LuPdPb (P63mc) was studied in DFT-r2SCAN, where its volume equals 24 Å³/atom.
orthorhombic Li4ZnN2 (Immm, no. 71) (no spin) was studied in DFT-r2SCAN, where its calculated band gap equals 1.0 eV.